formula; symmetry; method; remark; result
I4/mmm Pt2Si(112) on I-42d ZnGeAs2(110); -; r²SCAN+rVV10; -; "closest atomic contact across the interface 2.45 Å; interfacial dipole 0.752 eV"
lithiowodginite (LiTa3O8); -; evGW0 from r²SCAN; -; minimum direct band gap (evGW0) 5.68 eV
CsPbF3(100) (Pm-3m)/BaSnO3(100) (Pm-3m), fit 2; -; r²SCAN+rVV10 with HSE06 band edges; -; "VBM of CsPbF3 relative to BaSnO3 0.909 eV; CBM of CsPbF3 relative to BaSnO3 1.09 eV"
P4/mmm CoPt(100) on P42/nmc HfO2(001), fit 2; -; r²SCAN+rVV10 with HSE06 band edges; this method failed a lab check: a barrier's change between two metals on one substrate; "ΦBn 1.73 eV; ΦBp 4.58 eV"
R-3m HgIn(01-12) on Fm-3m Rb2S(111), fit 2; -; r²SCAN+rVV10; this method failed a lab check: work of separation; work of separation 0.464 J m-2
ZnSe(110) (F-43m) with an AlGa3N4(010) (Cm) [wurtzite (11-20)] overlayer; -; r²SCAN+rVV10; -; "work of separation 0.761 J m-2; closest atomic contact across the interface 2.01 Å; interfacial dipole -0.0779 eV"
YSi2(001) (I41/amd) with an Al(100) (Fm-3m) overlayer; -; r²SCAN+rVV10; -; "work of separation 2.25 J m-2; closest atomic contact across the interface 2.59 Å; ΔΦ (Al relative to YSi2) -0.223 eV"
La4Ni2InB6; R-3m, rhombohedral; r²SCAN+rVV10; -; r2SCAN+rVV10 work of adhesion Wad with Cu(001) 2.56 J m-2
Sr3SiO(010) (Pnma) with a W2C(111) (Pbcn) overlayer; -; r²SCAN+rVV10; this method failed a lab check: work of separation; work of separation 2.16 J m-2
Hf2CN; P4/mmm, tetragonal; r²SCAN; -; computed band gap 0.0 eV
Fm-3m MgO(100) on C2/m SrBi2O4(100); -; r²SCAN+rVV10; -; "work of separation 0.350 J m-2; closest atomic contact across the interface 2.57 Å; interfacial dipole 0.372 eV"
ZnCr2O4 (zinc chromite); Fd-3m, cubic; r²SCAN; -; "shear modulus μ 76 GPa; Young's modulus E 203 GPa"
CuBS2(101) (I-42d) with an YRh2(110) (Fd-3m) overlayer; -; r²SCAN+rVV10; -; "closest atomic contact across the interface 2.26 Å; interfacial dipole -0.289 eV"
Fm-3m Mg2Ge(110) on Pnma Sb2S3(100), fit 2; -; r²SCAN+rVV10; -; "work of separation 0.794 J m-2; closest atomic contact across the interface 2.33 Å; interfacial dipole -0.753 eV"
film of MoO2(010) (P21/c) on NaBr(100) (Fm-3m); -; r²SCAN+rVV10 with HSE06 band edges; this method failed a lab check: a barrier's change between two metals on one substrate; "ΦBn 3.39 eV; ΦBp 1.95 eV"
I4/mmm Sm2O2Te(101) on Fd-3m Si(100), fit 3; -; r²SCAN+rVV10; -; "work of separation 0.906 J m-2; closest atomic contact across the interface 1.70 Å; interfacial dipole -2.59 eV"
Nb/SiGe(110); -; r²SCAN; -; interfacial energy σ 0.0987 J m-2
4H-SiC channel with a Si0.1Zr0.9O2 dielectric; -; r²SCAN with hybrid band edges; "a learned potential made the glass; this method failed a lab check: barrier for electrons"; electron injection barrier 0.231 eV
V2GaC(0001) (P63/mmc) with a Pb(111) (Fm-3m) overlayer, fit 2; -; r²SCAN+rVV10; -; "work of separation 2.79 J m-2; closest atomic contact across the interface 2.71 Å; ΔΦ (Pb relative to V2GaC) -0.955 eV"
Sc2Te3(001) (Fddd)/Ba2BiSbO6(11-20) (R-3); -; r²SCAN+rVV10 with HSE06 band edges; -; "VBM of Sc2Te3 relative to Ba2BiSbO6 1.07 eV; CBM of Sc2Te3 relative to Ba2BiSbO6 -1.30 eV"
Ga0.5625In0.4375Sb/Al0.75In0.25Sb heterostructure (substrate: GaSb(001)); -; HSE06 + SOC; -; "CBM of Al0.75In0.25Sb relative to Ga0.5625In0.4375Sb 0.564 eV; VBM of Ga0.5625In0.4375Sb relative to Al0.75In0.25Sb 0.372 eV; computed energy gap of Ga0.5625In0.4375Sb 0.326 eV; computed energy gap of Al0.75In0.25Sb 1.26 eV"
Ag2O(110) (Pn-3m) with a PdAs2(110) (Pa-3) overlayer; -; r²SCAN+rVV10; -; "closest atomic contact across the interface 1.73 Å; interfacial dipole 0.332 eV"
Im-3m W(110) on Fm-3m ThO2(111), fit 2; -; r²SCAN+rVV10; -; "closest atomic contact across the interface 2.07 Å; interfacial dipole 1.98 eV"
ZnS0.6875Te0.3125/Hg0.125Zn0.875S on GaAs(001); -; HSE06 + SOC; -; "CBM of Hg0.125Zn0.875S relative to ZnS0.6875Te0.3125 -0.259 eV; VBM of ZnS0.6875Te0.3125 relative to Hg0.125Zn0.875S 0.712 eV; computed energy gap of ZnS0.6875Te0.3125 2.03 eV; computed energy gap of Hg0.125Zn0.875S 2.49 eV"
BaNbO3(100) (Pm-3m) with an Ir2P(100) (Fm-3m) overlayer; -; r²SCAN+rVV10; -; "work of separation 4.49 J m-2; closest atomic contact across the interface 2.18 Å; ΔΦ (Ir2P relative to BaNbO3) 2.86 eV"
NdScO3(001) (Pnma)/BaSnO3(110) (Pm-3m); -; r²SCAN+rVV10 with HSE06 band edges; 4f levels left out; "VBM of NdScO3 relative to BaSnO3 0.553 eV; CBM of NdScO3 relative to BaSnO3 4.09 eV"
I41/a SrWO4(001) on Pnma Sb2Se3(100); -; r²SCAN+rVV10 with HSE06 band edges; -; "VBM of SrWO4 relative to Sb2Se3 -2.66 eV; CBM of SrWO4 relative to Sb2Se3 1.95 eV"
CaSe(100) (Fm-3m) with a ThOSe(001) (P4/nmm) overlayer, fit 2; -; r²SCAN+rVV10; -; "work of separation 0.316 J m-2; closest atomic contact across the interface 3.40 Å; interfacial dipole 0.228 eV"
film of Pb(100) (Fm-3m) on AgLaOS(103) (P4/nmm), fit 2; -; r²SCAN+rVV10 with HSE06 band edges; this method failed a lab check: a barrier's change between two metals on one substrate; "ΦBn 1.03 eV; ΦBp 1.37 eV"
SnSe on WSi2N4; -; r²SCAN+rVV10 with HSE06 band edges; -; CBM of SnSe relative to WSi2N4 -0.134 eV
AlO2H(100) (Pnma)/ZnTe(100) (F-43m); -; r²SCAN+rVV10 with HSE06 band edges; -; "VBM of AlO2H relative to ZnTe -3.59 eV; CBM of AlO2H relative to ZnTe 2.23 eV"
C2/m As2Te3(100) on Cmcm Ta3N5(001), fit 2; -; r²SCAN+rVV10; -; "work of separation 0.416 J m-2; closest atomic contact across the interface 2.93 Å; interfacial dipole -0.459 eV"